Sr2GeO2S2 (C2/m), same cell size and shape as Sr2SnO2S2 by r2SCAN -> mean nearest-neighbour distance 2.233 Å, average nearest-neighbor distance at the 2-coordinate Ge site 1.812 Å
Ti4CrPt3 (P4/mmm), same cell size and shape as Ti4CrNi3 by PBEsol -> mean nearest-neighbour distance 2.561 Å, average nearest-neighbor distance at the 8-coordinate Pt site 2.609 Å
SbNO2H6 (Cmmm) by r2SCAN+D3(BJ) -> mean nearest-neighbour distance 1.420 Å, cell parameter a 5.123 Å, unit cell dimension c 6.163 Å, average distance from the H site to its first coordination shell 1.481 Å
MoIrCo5Al (Amm2), biaxially strained by -1.5% in the (100) plane, cell otherwise fixed by r2SCAN -> mean nearest-neighbour distance 2.443 Å, shortest bond length from Mo to its first coordination sphere 2.423 Å, maximum first-shell bond length around molybdenum 2.626 Å
CdHgGe2P3As (P1), on the lattice of ZnHgGe2P3As by r2SCAN -> mean nearest-neighbour distance 2.359 Å, average nearest-neighbor distance at the 4-coordinate Cd site 2.521 Å
CrPt4CoP (P4/mmm), same cell size and shape as CrPt4PdP by r2SCAN -> mean nearest-neighbour distance 2.549 Å, average nearest-neighbor distance at the 12-coordinate Co site 2.752 Å
Ba3ZnSe4 (R-3c), [0001] axis strained by +1.6%, remaining dimensions unchanged by r2SCAN -> mean nearest-neighbour distance 2.861 Å, shortest bond length from Ba to its first coordination sphere 3.359 Å, maximum first-shell bond length around barium 3.425 Å
LaAu2CdGa2 (P-3m1), [0001] axis strained by +3%, remaining dimensions unchanged by r2SCAN -> mean nearest-neighbour distance 2.775 Å, shortest bond length from La to its first coordination sphere 3.302 Å, maximum first-shell bond length around lanthanum 3.768 Å
ordered Cd0.5Zn0.5S0.25Te0.75 (R3m), same cell size and shape as Mg2Zn2STe3 by HSE06 -> mean nearest-neighbour distance 2.601 Å, average nearest-neighbor distance at the 4-coordinate Cd site 2.723 Å
InAl3P3Sb (Pmm2), +2% uniaxial strain along [001], other dimensions held by r2SCAN -> mean nearest-neighbour distance 2.464 Å, shortest bond length from Al to its first coordination sphere 2.414 Å, maximum first-shell bond length around aluminum 2.629 Å
MnZn3Te4 (R3m), uud spin arrangement by PBEsol -> mean nearest-neighbour distance 2.639 Å
ordered Hf1.5Ti0.5O (C2/m), same cell size and shape as Hf3ZrO2 by r2SCAN -> mean nearest-neighbour distance 2.250 Å, average nearest-neighbor distance at the 3-coordinate Ti site 2.248 Å
C3H12AlN (R3m), same cell size and shape as C3H12GaN by HSE06+D3 -> mean nearest-neighbour distance 1.233 Å, average nearest-neighbor distance at the 3-coordinate Al site 1.600 Å
Sr2Ca2Sb2S (I4/mmm), same cell size and shape as Sr2Ca2Sb2Se by HSE06 -> mean nearest-neighbour distance 2.962 Å, average nearest-neighbor distance at the 4-coordinate S site 2.662 Å
HfCu2 (I4/mmm), on the lattice of HfAu2 by r2SCAN -> mean nearest-neighbour distance 2.863 Å, average nearest-neighbor distance at the 10-coordinate Cu site 2.895 Å
AlPO4 (P6422), +2% biaxial strain in the (0001) plane, other dimensions held by r2SCAN -> mean nearest-neighbour distance 1.567 Å, shortest bond length from Al to its first coordination sphere 1.753 Å, maximum first-shell bond length around aluminum 1.753 Å
HfTi3O8 (P422), on the lattice of HfZr3O8 by HSE06 -> mean nearest-neighbour distance 1.957 Å, average distance from the Ti site to its first coordination shell 2.051 Å
VMo4S4Se6 (P3m1), on the lattice of VSn4S4Se6 by rev-vdW-DF2 -> mean nearest-neighbour distance 2.554 Å, average nearest-neighbor distance at the 6-coordinate Mo site 2.592 Å
MoSi2-type Ti2Pd, under +2.25% shear between [100] and [001] by r2SCAN -> mean nearest-neighbour distance 2.710 Å, shortest bond length from Pd to its first coordination sphere 2.710 Å, maximum first-shell bond length around palladium 2.760 Å
InAl2NSb2 (Cm), on the lattice of InGa2NSb2 by r2SCAN -> mean nearest-neighbour distance 2.248 Å, average distance from the Al site to its first coordination shell 2.058 Å
zinc blende HgSe, under +4.5% shear between [001] and [110] by r2SCAN -> mean nearest-neighbour distance 2.681 Å, shortest bond length from Se to its first coordination sphere 2.681 Å, maximum first-shell bond length around selenium 2.684 Å
TiC (P-6m2), same cell size and shape as MoC by r2SCAN -> mean nearest-neighbour distance 2.196 Å, average nearest-neighbor distance at the 6-coordinate Ti site 2.196 Å
C5N4 (R3c), biaxially strained by +3% in the (11-20) plane, cell otherwise fixed by HSE06+D3 -> mean nearest-neighbour distance 1.185 Å, shortest bond length from N to its first coordination sphere 1.148 Å, maximum first-shell bond length around nitrogen 1.148 Å
Rb2SnCl6 (Fm-3m), same cell size and shape as K2SnCl6 by r2SCAN -> mean nearest-neighbour distance 2.684 Å, average nearest-neighbor distance at the 12-coordinate Rb site 3.535 Å